* bare TiN(100), surface Ti atom (bonded to 5 N, and to O of the adsorbate; level with the adsorbate-free surface's top heavy atom) beside intact adsorbed N2O, coverage 0.86 per nm²: RPBE ΔSCF on r2SCAN+rVV10 geometries (remark: its lab check passed, but had no case like this; at best metastable, as a reacted form is lower) core-level Ti 2p3/2 binding-energy shift (relative to the substrate's own line) 0.34 eV